With ωB97M-V//ωB97X-D3(BJ), we obtain for bond cleavage in isolated RuI(CO)⁻ giving RuI⁻ + CO (remark: not checked against measurements) a D(0 K) of 2.70 eV.

With ωB97M-V//ωB97X-D3(BJ), we obtain for the gas-phase dissociation ZrCpBr2⁺ → ZrCpBr + Br⁺ (remark: not checked against measurements) a D(0 K) of 9.24 eV.

Calculations on the gas-phase dissociation Zr(iPr)(OMe)3⁺ → Zr(iPr)(OMe)2 + OCH3⁺ (rearranged) with ωB97M-V//ωB97X-D3(BJ) (remark: not checked against measurements) yield a D(0 K) of 5.10 eV.

Calculations on loss of O₂CH from gas-phase Sn(O₂CH)₂⁺ to form Sn(O₂CH)⁺ with ωB97M-V//ωB97X-D3(BJ) (remark: not checked against measurements) yield a D(0 K) of 1.89 eV.

Calculations on the gas-phase dissociation As(OH)3⁻ (in loosely held pieces) → As(OH)2 + OH⁻ with ωB97M-V//ωB97X-D3(BJ) (remark: not checked against measurements) yield a D(0 K) of 2.49 eV.

With ωB97M-V//ωB97X-D3(BJ), we obtain for gas-phase cleavage of the Y⁺–F bond in YF⁺ to give Y⁺ and F (remark: not checked against measurements; a ground state's spin is unsure; spin-contaminated) a D(0 K) of 6.37 eV.

With ωB97M-V//ωB97X-D3(BJ), we obtain for the gas-phase dissociation Si(vinyl)3⁺ → Si(vinyl)2 + C2H3⁺ (remark: not checked against measurements) a D(0 K) of 5.39 eV.

Calculations on the gas-phase dissociation H2O2⁻ (rearranged) → HO2⁻ + H (parent molecule: hydrogen peroxide) with ωB97M-V//ωB97X-D3(BJ) (remark: not checked against measurements) yield a D(0 K) of 3.80 eV.

With ωB97M-V//ωB97X-D3(BJ), we obtain for the gas-phase dissociation InMe2(NEtMe)⁻ → InMe2 + NEtMe⁻ (remark: not checked against measurements) a D(0 K) of 2.42 eV.

Calculations on F⁺ elimination from SbF₂⁺ in vacuum to yield SbF with ωB97M-V//ωB97X-D3(BJ) (remark: not checked against measurements) yield a D(0 K) of 13.28 eV.

Calculations on the gas-phase dissociation BHMe⁺ → BH + CH3⁺ with ωB97M-V//ωB97X-D3(BJ) (remark: not checked against measurements) yield a D(0 K) of 6.46 eV.

Calculations on the gas-phase dissociation Hf(MeCp)Me(OMe)⁻ → Hf(MeCp)Me + OCH3⁻ with ωB97M-V//ωB97X-D3(BJ) (remark: not checked against measurements; spin-contaminated; more diffuse functions might bind the anion more) yield a D(0 K) of 3.81 eV.

Calculations on the gas-phase I-loss channel [SiOI₂]⁺ → [SiOI]⁺ + I with ωB97M-V//ωB97X-D3(BJ) (remark: not checked against measurements) yield a D(0 K) of 1.44 eV.

Calculations on the gas-phase fragmentation [CFI₃]⁺ (rearranged structure) → F⁺ + CI₃ with ωB97M-V//ωB97X-D3(BJ) (remark: not checked against measurements) yield a D(0 K) of 12.50 eV.

With ωB97M-V//ωB97X-D3(BJ), we obtain for the gas-phase Cl-loss channel [TiCl₃Br]⁺ → [TiCl₂Br]⁺ + Cl (remark: not checked against measurements) a D(0 K) of 1.94 eV.

With ωB97M-V//ωB97X-D3(BJ), we obtain for the gas-phase dissociation HtBu-amd⁺ → CH3C(NH)NC(CH3)3 + tBu⁺ (parent molecule: N,N'-di-tert-butylacetamidine) (remark: not checked against measurements) a D(0 K) of 2.54 eV.